vacancy-compensated Ba-doped Pca2₁ ZrO2, Ba on 6.25% of cation sites and vacancies on 3.12% of O sites, single-domain (001) epitaxial film at 0% in-plane biaxial strain, single Zr30Ba2O62 SQS, 1 ∥ long axis, 3 ∥ polarization defined relative to the fluorite phase by DFT (LDA) (remark: not checked against measurements) → effective piezoelectric coefficient d33,f of a clamped film along the film normal -6.18 pm/V
Gd-substituted wurtzite GaN (16.7% cation-site substitution), (0001) film, ε_xx = ε_yy = +3%, single SQS cell (Ga40Gd8N48), single ferroelectric domain by DFT (LDA) (remark: the same calculation in r2SCAN+rVV10 missed its lab check) → effective piezoelectric coefficient d33,f of a clamped film along the film normal 7.26 pm/V
La-substituted wurtzite Al0.67Sc0.33N (8.33% cation-site substitution), (0001) film, ε_xx = ε_yy = 0%, single SQS cell (Al28Sc16La4N48), single ferroelectric domain by DFT (LDA) (remark: the same calculation in r2SCAN+rVV10 missed its lab check) → effective piezoelectric coefficient d33,f of a clamped film along the film normal 13.11 pm/V
anion-doped polar o-HfO2 with 3.12% of the anion sites occupied by N and 1.56% of the O sites vacant as charge compensation, epitaxial (111) film, -2% in-plane biaxial strain, Hf32O61N2 supercell, single domain, 1 = long axis, 3 = direction of P with fluorite as reference by DFT (r2SCAN) (remark: not checked against measurements) → effective piezoelectric coefficient d33,f of a clamped film along the film normal -2.41 pm/V
polar orthorhombic Hf0.5Zr0.5O2 (space group Pca2₁), single-domain (001) epitaxial film at +1% in-plane biaxial strain, single Hf16Zr16O64 SQS, 1 ∥ long axis, 3 ∥ polarization defined relative to the fluorite phase by r2SCAN+rVV10 (remark: not checked against measurements) → effective piezoelectric coefficient d33,f of a clamped film along the film normal -4.89 pm/V
La-substituted wurtzite AlN (8.33% cation-site substitution), (0001) film, ε_xx = ε_yy = 0%, single SQS cell (Al44La4N48), single ferroelectric domain by DFT (LDA) (remark: the same calculation in r2SCAN+rVV10 missed its lab check) → effective piezoelectric coefficient d33,f of a clamped film along the film normal 5.15 pm/V
magnesium- and hafnium-codoped wurtzite AlN, with 25% and 25% of cation sites occupied, respectively, zero stress, single Al24Mg12Hf12N48 SQS, monodomain state by DFT (PBEsol) (remark: the same calculation in r2SCAN+rVV10 missed its lab check) → substrate-clamped piezoelectric response d33,f along c 26.19 pm/V
vacancy-compensated Yb-doped Pca2₁ ZrO2, Yb on 12.5% of cation sites and vacancies on 3.12% of O sites, mechanically free, single Zr28Yb4O62 SQS, monodomain, long axis as 1, polarization as 3, sign of P taken from the fluorite reference by DFT (LDA) (remark: not checked against measurements; the polar phase is strongly distorted; functionals disagree widely; the atoms moved further after the cell was relaxed, which leaves some stress) → substrate-clamped piezoelectric response d33,f along c 2.62 pm/V
La-substituted wurtzite GaN (8.33% cation-site substitution), (0001) film, ε_xx = ε_yy = +1%, single SQS cell (Ga44La4N48), single ferroelectric domain by DFT (r2SCAN) (remark: the same calculation in r2SCAN+rVV10 missed its lab check) → effective piezoelectric coefficient d33,f of a clamped film along the film normal 3.07 pm/V
vacancy-compensated Sc-doped Pca2₁ Hf0.5Zr0.5O2, Sc on 6.25% of cation sites and vacancies on 1.56% of O sites, single-domain (111) epitaxial film at -1% in-plane biaxial strain, single Hf15Zr15Sc2O63 SQS, 1 ∥ long axis, 3 ∥ polarization defined relative to the fluorite phase by DFT (PBEsol) (remark: not checked against measurements) → effective piezoelectric coefficient d33,f of a clamped film along the film normal -2.01 pm/V
vacancy-compensated Gd-doped Pca2₁ ZrO2, Gd on 6.25% of cation sites and vacancies on 1.56% of O sites, single-domain (111) epitaxial film at +2% in-plane biaxial strain, single Zr30Gd2O63 SQS, 1 ∥ long axis, 3 ∥ polarization defined relative to the fluorite phase by DFT (LDA) (remark: not checked against measurements; functionals disagree widely) → effective piezoelectric coefficient d33,f of a clamped film along the film normal 7.03 pm/V
polar orthorhombic (Pca21) Hf0.5Zr0.5O2 with Ti on 6.25% of the cation sites, (111) film at +2% biaxial strain, one quasi-random Hf15Zr15Ti2O64 cell, single domain, axis 1 the long one and 3 along the polarization as counted from fluorite by DFT (PBEsol) (remark: not checked against measurements) → effective piezoelectric coefficient d33,f of a clamped film along the film normal -1.01 pm/V
vacancy-compensated Al-doped Pca2₁ ZrO2, Al on 6.25% of cation sites and vacancies on 1.56% of O sites, single-domain (001) epitaxial film at -3% in-plane biaxial strain, single Zr30Al2O63 SQS, 1 ∥ long axis, 3 ∥ polarization defined relative to the fluorite phase by DFT (PBEsol) (remark: not checked against measurements; functionals disagree widely) → effective piezoelectric coefficient d33,f of a clamped film along the film normal -0.36 pm/V
vacancy-compensated Sc-doped Pca2₁ ZrO2, Sc on 6.25% of cation sites and vacancies on 1.56% of O sites, single-domain (001) epitaxial film at -3% in-plane biaxial strain, single Zr30Sc2O63 SQS, 1 ∥ long axis, 3 ∥ polarization defined relative to the fluorite phase by DFT (LDA) (remark: not checked against measurements; functionals disagree widely) → effective piezoelectric coefficient d33,f of a clamped film along the film normal -1.27 pm/V
polar orthorhombic (Pca21) HfO2 with La on 6.25% of the cation sites and Nb on 6.25% of the cation sites, single-domain (001) epitaxial film at -2% in-plane biaxial strain, single Hf28La2Nb2O64 SQS, 1 ∥ long axis, 3 ∥ polarization defined relative to the fluorite phase by DFT (r2SCAN) (remark: not checked against measurements) → effective piezoelectric coefficient d33,f of a clamped film along the film normal -1.98 pm/V
polar orthorhombic (space group No. 29) ZrO2 co-substituted with Al (12.5% of cation sites) and Si (6.25% of cation sites) plus compensating O-site vacancies (3.12% of O sites), mechanically free, single Zr26Al4Si2O62 SQS, monodomain, long axis as 1, polarization as 3, sign of P taken from the fluorite reference by DFT (r2SCAN) (remark: not checked against measurements; the polar phase is strongly distorted) → substrate-clamped piezoelectric response d33,f along c -4.01 pm/V
polar Pca2₁ phase of ZrO2 with 6.25 cat.% Ce, single-domain (111) epitaxial film at 0% in-plane biaxial strain, single Zr30Ce2O64 SQS, 1 ∥ long axis, 3 ∥ polarization defined relative to the fluorite phase by r2SCAN+rVV10 (remark: not checked against measurements) → effective piezoelectric coefficient d33,f of a clamped film along the film normal -2.90 pm/V
polar orthorhombic (Pca21) ZrO2 with Y on 6.25% of the cation sites and Nb on 6.25% of the cation sites, single-domain (001) epitaxial film at 0% in-plane biaxial strain, single Zr28Y2Nb2O64 SQS, 1 ∥ long axis, 3 ∥ polarization defined relative to the fluorite phase by DFT (LDA) (remark: not checked against measurements) → effective piezoelectric coefficient d33,f of a clamped film along the film normal -5.05 pm/V
Be-substituted wurtzite ZnO (8.33% cation-site substitution), (0001) film, ε_xx = ε_yy = +1%, single SQS cell (Zn44Be4O48), single ferroelectric domain by DFT (PBEsol) (remark: the same calculation in r2SCAN+rVV10 missed its lab check) → effective piezoelectric coefficient d33,f of a clamped film along the film normal 6.40 pm/V
wurtzite AlN with Mg on 16.7% of the cation sites and Si on 16.7% of the cation sites, (0001) film at 0% biaxial strain, one quasi-random Al32Mg8Si8N48 cell, single domain by DFT (r2SCAN) (remark: the same calculation in r2SCAN+rVV10 missed its lab check) → effective piezoelectric coefficient d33,f of a clamped film along the film normal 4.01 pm/V
wurtzite Al0.67Sc0.33N with Y on 8.33% of the cation sites, (0001) film at +3% biaxial strain, one quasi-random Al28Sc16Y4N48 cell, single domain by DFT (PBEsol) (remark: the same calculation in r2SCAN+rVV10 missed its lab check; functionals disagree widely) → effective piezoelectric coefficient d33,f of a clamped film along the film normal 40.49 pm/V
wurtzite AlN with Mg on 16.7% of the cation sites and Hf on 16.7% of the cation sites, (0001) film at 0% biaxial strain, one quasi-random Al32Mg8Hf8N48 cell, single domain by DFT (r2SCAN) (remark: the same calculation in r2SCAN+rVV10 missed its lab check) → effective piezoelectric coefficient d33,f of a clamped film along the film normal 9.75 pm/V
polar Pca2₁ phase of ZrO2 with 6.25 cat.% Ge, single-domain (111) epitaxial film at +2% in-plane biaxial strain, single Zr30Ge2O64 SQS, 1 ∥ long axis, 3 ∥ polarization defined relative to the fluorite phase by DFT (r2SCAN) (remark: not checked against measurements; the polar phase is strongly distorted) → effective piezoelectric coefficient d33,f of a clamped film along the film normal 2.49 pm/V
polar Pca2₁ phase of HfO2 with 12.5 cat.% Ce, single-domain (111) epitaxial film at 0% in-plane biaxial strain, single Hf28Ce4O64 SQS, 1 ∥ long axis, 3 ∥ polarization defined relative to the fluorite phase by r2SCAN+rVV10 (remark: not checked against measurements) → effective piezoelectric coefficient d33,f of a clamped film along the film normal -2.17 pm/V
ferroelectric orthorhombic (Pca2_1) Hf0.5Zr0.5O2 with 1.56% uncompensated oxygen vacancies (per O site), single-domain (111) epitaxial film at 0% in-plane biaxial strain, single Hf16Zr16O63 SQS, 1 ∥ long axis, 3 ∥ polarization defined relative to the fluorite phase by DFT (PBEsol) (remark: not checked against measurements) → effective piezoelectric coefficient d33,f of a clamped film along the film normal -2.31 pm/V
polar orthorhombic (Pca21) ZrO2 with La on 6.25% of the cation sites and compensating vacancies on 1.56% of the O sites, (001) film at -1% biaxial strain, one quasi-random Zr30La2O63 cell, single domain, axis 1 the long one and 3 along the polarization as counted from fluorite by DFT (PBEsol) (remark: not checked against measurements) → effective piezoelectric coefficient d33,f of a clamped film along the film normal -3.80 pm/V
magnesium- and zirconium-codoped wurtzite GaN, with 8.33% and 8.33% of cation sites occupied, respectively, (0001) film, ε_xx = ε_yy = +2%, single SQS cell (Ga40Mg4Zr4N48), single ferroelectric domain by r2SCAN+rVV10 (remark: this method missed its lab check) → effective piezoelectric coefficient d33,f of a clamped film along the film normal 5.57 pm/V
Sc-substituted wurtzite AlN (25% cation-site substitution), (0001) film, ε_xx = ε_yy = +1%, single SQS cell (Al36Sc12N48), single ferroelectric domain by DFT (r2SCAN) (remark: not checked against measurements) → effective piezoelectric coefficient d33,f of a clamped film along the film normal 10.96 pm/V
vacancy-compensated Nd-doped Pca2₁ HfO2, Nd on 6.25% of cation sites and vacancies on 1.56% of O sites, single-domain (111) epitaxial film at +2% in-plane biaxial strain, single Hf30Nd2O63 SQS, 1 ∥ long axis, 3 ∥ polarization defined relative to the fluorite phase by r2SCAN+rVV10 (remark: not checked against measurements) → effective piezoelectric coefficient d33,f of a clamped film along the film normal -1.38 pm/V
B-substituted wurtzite GaN (16.7% cation-site substitution), (0001) film, ε_xx = ε_yy = -2%, single SQS cell (Ga40B8N48), single ferroelectric domain by DFT (LDA) (remark: the same calculation in r2SCAN+rVV10 missed its lab check) → effective piezoelectric coefficient d33,f of a clamped film along the film normal -0.48 pm/V
polar orthorhombic (Pca21) Hf0.5Zr0.5O2 with Y on 6.25% of the cation sites and compensating vacancies on 1.56% of the O sites, (111) film at +1% biaxial strain, one quasi-random Hf15Zr15Y2O63 cell, single domain, axis 1 the long one and 3 along the polarization as counted from fluorite by DFT (LDA) (remark: not checked against measurements) → effective piezoelectric coefficient d33,f of a clamped film along the film normal -0.58 pm/V
wurtzite GaN with Sr on 25% of the cation sites and Hf on 25% of the cation sites, stress-free, one quasi-random Ga24Sr12Hf12N48 cell, single domain by DFT (LDA) (remark: the same calculation in r2SCAN+rVV10 missed its lab check) → substrate-clamped piezoelectric response d33,f along c 11.75 pm/V